CaCu$_{2}$Si$_{2}$ [I4/mmm], DFT-r2SCAN optimised crystal structure | LAK + Boltzmann transport with a constant mean free path (remark: the same calculation in r2SCAN missed its lab check) | ordinary Hall coefficient for B ∥ a and ω$_{cτ}$ ≪ 1 at 295 K (R$_{H}$ < 0 for electrons) 1.09 ×10⁻¹⁰ m³/C | low-field ordinary Hall coefficient R$_{H}$ at 295 K for B ∥ c -0.066 ×10⁻¹⁰ m³/C | ordinary Hall effect (OHE) coefficient averaged over orientations at 295 K (weak field, negative for electrons) 0.703 ×10⁻¹⁰ m³/C
V$_{3}$B$_{2}$ [P4/mbm], DFT-r2SCAN optimised crystal structure | r2SCAN + Boltzmann transport with a constant relaxation time (remark: this method missed its lab check on Hall coefficients for a constant mean free path) | ordinary Hall coefficient for B ∥ a and ω$_{cτ}$ ≪ 1 at 295 K (R$_{H}$ < 0 for electrons) 1.91 ×10⁻¹⁰ m³/C | low-field ordinary Hall coefficient R$_{H}$ at 295 K for B ∥ c 3.16 ×10⁻¹⁰ m³/C | ordinary Hall effect (OHE) coefficient averaged over orientations at 295 K (weak field, negative for electrons) 2.33 ×10⁻¹⁰ m³/C
PdBe$_{5}$ [F$\bar{4}$3m], DFT-r2SCAN optimised crystal structure | r2SCAN with spin–orbit coupling + Boltzmann transport with a constant relaxation time (remark: the same calculation in r2SCAN missed its lab check on Hall coefficients for a constant mean free path) | ordinary R$_{H}$ at 295 K (low-field limit, negative if electron-like) 20.4 ×10⁻¹⁰ m³/C
Hf2Ge [I4/mcm], r2SCAN structure | r2SCAN with spin–orbit coupling + Boltzmann transport with a constant mean free path (remark: the same calculation in r2SCAN missed its lab check; so anisotropic that a polycrystal's value can lie far from the mean) | ordinary Hall coefficient for B ∥ a and ω$_{cτ}$ ≪ 1 at 295 K (R$_{H}$ < 0 for electrons) 2.83 ×10⁻¹⁰ m³/C | low-field ordinary Hall coefficient R$_{H}$ at 295 K for B ∥ c 12.3 ×10⁻¹⁰ m³/C | ordinary Hall effect (OHE) coefficient averaged over orientations at 295 K (weak field, negative for electrons) 5.99 ×10⁻¹⁰ m³/C
MgNi6Ge6 [P6/mmm], r2SCAN structure | r2SCAN + Boltzmann transport with a constant mean free path (remark: this method missed its lab check; so anisotropic that a polycrystal's value can lie far from the mean) | ordinary Hall coefficient for B ∥ a and ω$_{cτ}$ ≪ 1 at 295 K (R$_{H}$ < 0 for electrons) -1.59 ×10⁻¹⁰ m³/C | low-field ordinary Hall coefficient R$_{H}$ at 295 K for B ∥ c -4.90 ×10⁻¹⁰ m³/C | ordinary Hall effect (OHE) coefficient averaged over orientations at 295 K (weak field, negative for electrons) -2.69 ×10⁻¹⁰ m³/C
pyrite-type NiAs$_{2}$ [Pa$\bar{3}$], DFT-r2SCAN optimised crystal structure | PBEsol + Boltzmann transport with a constant mean free path (remark: the same calculation in r2SCAN missed its lab check) | ordinary R$_{H}$ at 295 K (low-field limit, negative if electron-like) 8.71 ×10⁻¹⁰ m³/C
LiPt7 [Fm-3m], r2SCAN structure | LAK + Boltzmann transport with a constant mean free path (remark: the same calculation in r2SCAN missed its lab check; the mean Hall coefficient's sign depends on the scattering that is assumed) | ordinary R$_{H}$ at 295 K (low-field limit, negative if electron-like) 0.214 ×10⁻¹⁰ m³/C
BiReO$_{4}$ [Cmcm], DFT-r2SCAN optimised structure, a$_{0}$ < c$_{0}$ < b$_{0}$ | r2SCAN + Boltzmann transport with a constant mean free path (remark: this method missed its lab check; the mean Hall coefficient's sign depends on the scattering that is assumed; so anisotropic that a polycrystal's value can lie far from the mean; numerically unsure, as it hardly conducts in one direction) | ordinary Hall coefficient for B ∥ a and ω$_{cτ}$ ≪ 1 at 295 K (R$_{H}$ < 0 for electrons) -1.52 ×10⁻¹⁰ m³/C | initial slope dρ_H/dB of the ordinary Hall resistivity for B ∥ b at 295 K (negative if electron-like) -0.022 ×10⁻¹⁰ m³/C | low-field ordinary Hall coefficient R$_{H}$ at 295 K for B ∥ c -1.38 ×10⁻¹⁰ m³/C | ordinary Hall effect (OHE) coefficient averaged over orientations at 295 K (weak field, negative for electrons) -0.973 ×10⁻¹⁰ m³/C
CaAu$_{2}$ [Imma], crystal structure from r²SCAN, cell edges a, b, c in order of increasing length | r2SCAN + Boltzmann transport with a constant relaxation time (remark: this method missed its lab check on Hall coefficients for a constant mean free path) | ordinary Hall coefficient for B ∥ a and ω$_{cτ}$ ≪ 1 at 295 K (R$_{H}$ < 0 for electrons) -3.94 ×10⁻¹⁰ m³/C | initial slope dρ_H/dB of the ordinary Hall resistivity for B ∥ b at 295 K (negative if electron-like) -1.13 ×10⁻¹⁰ m³/C | low-field ordinary Hall coefficient R$_{H}$ at 295 K for B ∥ c -2.25 ×10⁻¹⁰ m³/C | ordinary Hall effect (OHE) coefficient averaged over orientations at 295 K (weak field, negative for electrons) -2.44 ×10⁻¹⁰ m³/C
LiAu$_{3}$Sn$_{4}$ [P6$_{3}$mc], DFT-r2SCAN optimised crystal structure | r2SCAN + Boltzmann transport with a constant mean free path (remark: this method missed its lab check; so anisotropic that a polycrystal's value can lie far from the mean) | ordinary Hall coefficient for B ∥ a and ω$_{cτ}$ ≪ 1 at 295 K (R$_{H}$ < 0 for electrons) 0.628 ×10⁻¹⁰ m³/C | low-field ordinary Hall coefficient R$_{H}$ at 295 K for B ∥ c 5.51 ×10⁻¹⁰ m³/C | ordinary Hall effect (OHE) coefficient averaged over orientations at 295 K (weak field, negative for electrons) 2.25 ×10⁻¹⁰ m³/C
Ca2Ag7 [Cmcm], r2SCAN structure, axes b < a < c | PBEsol + Boltzmann transport with a constant relaxation time (remark: the same calculation in r2SCAN missed its lab check on Hall coefficients for a constant mean free path) | ordinary Hall coefficient for B ∥ a and ω$_{cτ}$ ≪ 1 at 295 K (R$_{H}$ < 0 for electrons) 3.35 ×10⁻¹⁰ m³/C | initial slope dρ_H/dB of the ordinary Hall resistivity for B ∥ b at 295 K (negative if electron-like) 1.28 ×10⁻¹⁰ m³/C | low-field ordinary Hall coefficient R$_{H}$ at 295 K for B ∥ c 4.57 ×10⁻¹⁰ m³/C | ordinary Hall effect (OHE) coefficient averaged over orientations at 295 K (weak field, negative for electrons) 3.07 ×10⁻¹⁰ m³/C
TaCoSi [Pnma], geometry optimized at the r²SCAN level, axis convention b < a < c | LAK + Boltzmann transport with a constant relaxation time (remark: the same calculation in r2SCAN missed its lab check on Hall coefficients for a constant mean free path; the mean Hall coefficient's sign depends on the scattering that is assumed) | ordinary Hall coefficient for B ∥ a and ω$_{cτ}$ ≪ 1 at 295 K (R$_{H}$ < 0 for electrons) -36.8 ×10⁻¹⁰ m³/C | initial slope dρ_H/dB of the ordinary Hall resistivity for B ∥ b at 295 K (negative if electron-like) 1.40 ×10⁻¹⁰ m³/C | low-field ordinary Hall coefficient R$_{H}$ at 295 K for B ∥ c -8.49 ×10⁻¹⁰ m³/C | ordinary Hall effect (OHE) coefficient averaged over orientations at 295 K (weak field, negative for electrons) -14.6 ×10⁻¹⁰ m³/C
YRuGa$_{3}$ [Pm$\bar{3}$m], DFT-r2SCAN optimised crystal structure | HSE06 + Boltzmann transport with a constant relaxation time (remark: the same calculation in r2SCAN missed its lab check on Hall coefficients for a constant mean free path; the mean Hall coefficient's sign depends on the scattering that is assumed) | ordinary R$_{H}$ at 295 K (low-field limit, negative if electron-like) -0.902 ×10⁻¹⁰ m³/C
Pt$_{5}$CdP [P4/mmm], DFT-r2SCAN optimised crystal structure | r2SCAN with spin–orbit coupling + Boltzmann transport with a constant mean free path (remark: the same calculation in r2SCAN missed its lab check; a component's sign depends on the scattering that is assumed) | ordinary Hall coefficient for B ∥ a and ω$_{cτ}$ ≪ 1 at 295 K (R$_{H}$ < 0 for electrons) 6.03 ×10⁻¹⁰ m³/C | low-field ordinary Hall coefficient R$_{H}$ at 295 K for B ∥ c 2.40 ×10⁻¹⁰ m³/C | ordinary Hall effect (OHE) coefficient averaged over orientations at 295 K (weak field, negative for electrons) 4.82 ×10⁻¹⁰ m³/C
CsCl-type MgAu | RPBE + Boltzmann transport with electron-phonon scattering (remark: the same calculation in r2SCAN missed its lab check on Hall coefficients for a constant mean free path) | ordinary R$_{H}$ at 295 K (low-field limit, negative if electron-like) -0.658 ×10⁻¹⁰ m³/C | μ$_{Hall}$ (T = 295 K, e-ph scattering only) 11 cm²/(V s)
W | PBEsol + Boltzmann transport with electron-phonon scattering (remark: the same calculation in r2SCAN missed its lab check on Hall coefficients for a constant mean free path) | ordinary R$_{H}$ at 295 K (low-field limit, negative if electron-like) 1.52 ×10⁻¹⁰ m³/C | μ$_{Hall}$ (T = 295 K, e-ph scattering only) 30 cm²/(V s)
BaIrIn$_{4}$ [Pmma], crystal structure from r²SCAN, cell edges b, c, a in order of increasing length | LAK + Boltzmann transport with a constant mean free path (remark: the same calculation in r2SCAN missed its lab check) | ordinary Hall coefficient for B ∥ a and ω$_{cτ}$ ≪ 1 at 295 K (R$_{H}$ < 0 for electrons) 8.06 ×10⁻¹⁰ m³/C | initial slope dρ_H/dB of the ordinary Hall resistivity for B ∥ b at 295 K (negative if electron-like) 14.1 ×10⁻¹⁰ m³/C | low-field ordinary Hall coefficient R$_{H}$ at 295 K for B ∥ c 9.69 ×10⁻¹⁰ m³/C | ordinary Hall effect (OHE) coefficient averaged over orientations at 295 K (weak field, negative for electrons) 10.6 ×10⁻¹⁰ m³/C
orthorhombic Mo$_{2}$C, DFT-r2SCAN optimised structure, a$_{0}$ < c$_{0}$ < b$_{0}$ | r2SCAN with spin–orbit coupling + Boltzmann transport with a constant mean free path (remark: the same calculation in r2SCAN missed its lab check) | ordinary Hall coefficient for B ∥ a and ω$_{cτ}$ ≪ 1 at 295 K (R$_{H}$ < 0 for electrons) -3.35 ×10⁻¹⁰ m³/C | initial slope dρ_H/dB of the ordinary Hall resistivity for B ∥ b at 295 K (negative if electron-like) 1.10 ×10⁻¹⁰ m³/C | low-field ordinary Hall coefficient R$_{H}$ at 295 K for B ∥ c -1.76 ×10⁻¹⁰ m³/C | ordinary Hall effect (OHE) coefficient averaged over orientations at 295 K (weak field, negative for electrons) -1.33 ×10⁻¹⁰ m³/C
TlMo3Te3 [P63/m], r2SCAN structure | HSE06 + Boltzmann transport with a constant mean free path (remark: the same calculation in r2SCAN missed its lab check; without dispersion, so weakly bound layers or chains may lie too far apart; its Fermi surface is small, so slight doping could change this greatly; this method found a gap on its coarse mesh, which may be false; a component's sign depends on the scattering that is assumed; so anisotropic that a polycrystal's value can lie far from the mean; numerically unsure, as it hardly conducts in one direction) | ordinary Hall coefficient for B ∥ a and ω$_{cτ}$ ≪ 1 at 295 K (R$_{H}$ < 0 for electrons) 2.78 ×10⁻¹⁰ m³/C | low-field ordinary Hall coefficient R$_{H}$ at 295 K for B ∥ c -1770 ×10⁻¹⁰ m³/C | ordinary Hall effect (OHE) coefficient averaged over orientations at 295 K (weak field, negative for electrons) -588 ×10⁻¹⁰ m³/C
B2 PdAl [Pm-3m], r2SCAN structure | r2SCAN with spin–orbit coupling + Boltzmann transport with a constant relaxation time (remark: the same calculation in r2SCAN missed its lab check on Hall coefficients for a constant mean free path) | ordinary R$_{H}$ at 295 K (low-field limit, negative if electron-like) 0.459 ×10⁻¹⁰ m³/C
Pt$_{2}$In$_{3}$ [P$\bar{3}$m1], DFT-r2SCAN optimised crystal structure | LAK + Boltzmann transport with a constant mean free path (remark: the same calculation in r2SCAN missed its lab check) | ordinary Hall coefficient for B ∥ a and ω$_{cτ}$ ≪ 1 at 295 K (R$_{H}$ < 0 for electrons) 5.46 ×10⁻¹⁰ m³/C | low-field ordinary Hall coefficient R$_{H}$ at 295 K for B ∥ c 5.62 ×10⁻¹⁰ m³/C | ordinary Hall effect (OHE) coefficient averaged over orientations at 295 K (weak field, negative for electrons) 5.51 ×10⁻¹⁰ m³/C
filled skutterudite LaFe$_{4}$P$_{12}$, DFT-r2SCAN optimised crystal structure | PBEsol + Boltzmann transport with a constant relaxation time (remark: the same calculation in r2SCAN missed its lab check on Hall coefficients for a constant mean free path) | ordinary R$_{H}$ at 295 K (low-field limit, negative if electron-like) 10.2 ×10⁻¹⁰ m³/C
HgTl [Pm$\bar{3}$m], DFT-r2SCAN optimised crystal structure | LAK + Boltzmann transport with a constant mean free path (remark: the same calculation in r2SCAN missed its lab check) | ordinary R$_{H}$ at 295 K (low-field limit, negative if electron-like) -2.92 ×10⁻¹⁰ m³/C
CaNiGe$_{2}$ [Cmcm], r²SCAN meta-GGA geometry, axes labelled b, a, c from longest to shortest | r2SCAN + Boltzmann transport with a constant mean free path (remark: this method missed its lab check; a component's sign depends on the scattering that is assumed) | ordinary Hall coefficient for B ∥ a and ω$_{cτ}$ ≪ 1 at 295 K (R$_{H}$ < 0 for electrons) 2.59 ×10⁻¹⁰ m³/C | initial slope dρ_H/dB of the ordinary Hall resistivity for B ∥ b at 295 K (negative if electron-like) -0.779 ×10⁻¹⁰ m³/C | low-field ordinary Hall coefficient R$_{H}$ at 295 K for B ∥ c 1.99 ×10⁻¹⁰ m³/C | ordinary Hall effect (OHE) coefficient averaged over orientations at 295 K (weak field, negative for electrons) 1.27 ×10⁻¹⁰ m³/C
NbIr3 [Pm-3m], r2SCAN structure | r2SCAN with spin–orbit coupling + Boltzmann transport with a constant relaxation time (remark: the same calculation in r2SCAN missed its lab check on Hall coefficients for a constant mean free path) | ordinary R$_{H}$ at 295 K (low-field limit, negative if electron-like) 3.28 ×10⁻¹⁰ m³/C
PdP$_{3}$ [Im$\bar{3}$], DFT-r2SCAN optimised crystal structure | LAK + Boltzmann transport with a constant mean free path (remark: the same calculation in r2SCAN missed its lab check) | ordinary R$_{H}$ at 295 K (low-field limit, negative if electron-like) 5.28 ×10⁻¹⁰ m³/C
Zr$_{5}$RuSb$_{3}$ [P6$_{3}$/mcm], DFT-r2SCAN optimised crystal structure | HSE06 + Boltzmann transport with a constant relaxation time (remark: the same calculation in r2SCAN missed its lab check on Hall coefficients for a constant mean free path; the mean Hall coefficient's sign depends on the scattering that is assumed) | ordinary Hall coefficient for B ∥ a and ω$_{cτ}$ ≪ 1 at 295 K (R$_{H}$ < 0 for electrons) 5.62 ×10⁻¹⁰ m³/C | low-field ordinary Hall coefficient R$_{H}$ at 295 K for B ∥ c -13.6 ×10⁻¹⁰ m³/C | ordinary Hall effect (OHE) coefficient averaged over orientations at 295 K (weak field, negative for electrons) -0.778 ×10⁻¹⁰ m³/C
MgHg [Pm-3m] | r2SCAN + Boltzmann transport with electron-phonon scattering (remark: this method missed its lab check on Hall coefficients for a constant mean free path; the functionals disagree on the Hall coefficient's sign; the phonons aren't converged) | ordinary R$_{H}$ at 295 K (low-field limit, negative if electron-like) 0.130 ×10⁻¹⁰ m³/C | μ$_{Hall}$ (T = 295 K, e-ph scattering only) 1.9 cm²/(V s)
PdGa [P213] | r2SCAN + Boltzmann transport with electron-phonon scattering (remark: this method missed its lab check on Hall coefficients for a constant mean free path) | ordinary R$_{H}$ at 295 K (low-field limit, negative if electron-like) 1.58 ×10⁻¹⁰ m³/C | μ$_{Hall}$ (T = 295 K, e-ph scattering only) 11 cm²/(V s)
YGa$_{6}$ [P4/nbm], DFT-r2SCAN optimised crystal structure | PBEsol + Boltzmann transport with a constant relaxation time (remark: the same calculation in r2SCAN missed its lab check on Hall coefficients for a constant mean free path; so anisotropic that a polycrystal's value can lie far from the mean) | ordinary Hall coefficient for B ∥ a and ω$_{cτ}$ ≪ 1 at 295 K (R$_{H}$ < 0 for electrons) -4.71 ×10⁻¹⁰ m³/C | low-field ordinary Hall coefficient R$_{H}$ at 295 K for B ∥ c -0.152 ×10⁻¹⁰ m³/C | ordinary Hall effect (OHE) coefficient averaged over orientations at 295 K (weak field, negative for electrons) -3.19 ×10⁻¹⁰ m³/C
ZrRhSn [P$\bar{6}$2c], DFT-r2SCAN optimised crystal structure | PBEsol + Boltzmann transport with a constant relaxation time (remark: the same calculation in r2SCAN missed its lab check on Hall coefficients for a constant mean free path; so anisotropic that a polycrystal's value can lie far from the mean) | ordinary Hall coefficient for B ∥ a and ω$_{cτ}$ ≪ 1 at 295 K (R$_{H}$ < 0 for electrons) -8.06 ×10⁻¹⁰ m³/C | low-field ordinary Hall coefficient R$_{H}$ at 295 K for B ∥ c -1.45 ×10⁻¹⁰ m³/C | ordinary Hall effect (OHE) coefficient averaged over orientations at 295 K (weak field, negative for electrons) -5.86 ×10⁻¹⁰ m³/C
ZrSb [P213], r2SCAN structure | PBEsol + Boltzmann transport with a constant relaxation time (remark: the same calculation in r2SCAN missed its lab check on Hall coefficients for a constant mean free path; the mean Hall coefficient's sign depends on the scattering that is assumed) | ordinary R$_{H}$ at 295 K (low-field limit, negative if electron-like) -0.568 ×10⁻¹⁰ m³/C